Calculated properties

FeCo₃Ni₃ (No. 176) | r²SCAN | bulk modulus B 217 GPa
GdCd₅ (No. 65) | r²SCAN | bulk modulus B 58 GPa
LiMgAlSe3 (Cc) | r²SCAN | bulk modulus B 41 GPa
Sc₆Rh₂Sn (No. 71) | r²SCAN | bulk modulus B 84 GPa
Fe₇Ge₃ (No. 166) | GGA-PBEsol | bulk modulus B 222 GPa
BaSr₄O₅ (No. 12) | r2SCAN+U | bulk modulus B 88 GPa
Sr24Ca7GeO32 (R3m) | r²SCAN | bulk modulus B 93 GPa
Ir2Pt (P-3m1) | r²SCAN | bulk modulus B 336 GPa
Rb₂Pb₂Te₃ (No. 199) | r2SCAN+rVV10 | bulk modulus B 16 GPa
NiSn₂ (No. 58) | r²SCAN | bulk modulus B 77 GPa
Nd₃Si₆N₁₁ (No. 100) | r²SCAN | bulk modulus B 162 GPa
Zr₆PtPb₂ (No. 189) | r2SCAN+rVV10 | bulk modulus B 119 GPa